DFT results

LAK gives InBiS2 (space group No. 156) (at a pressure of 1.5 GPa) a calculated energy band gap of 0.84 eV.